Simulation summary

With r2SCAN ΔSCF on r2SCAN+rVV10 geometries, we obtain for a surface O atom (bonded to 2 Zn, and to Ga of the adsorbate; 0.1 Å above the adsorbate-free surface's top heavy atom) beside the adsorbed product of the step O-H* + O-GaMe2* → (O)2GaMe* + CH4 (earlier: GaMe3 binds at O-H and loses Me as CH4) on hydroxyl-covered wurtzite-type ZnO(0001) bearing 5.6 bridge-bonded OH groups per square nanometer (coverage 0.92 per nm²) (remark: its lab check passed, but had no case like this; the slab has an unscreened polarization field; the product may have lower forms) a final-state component of the O 1s CLS (referenced to the substrate line) of 0.04 eV.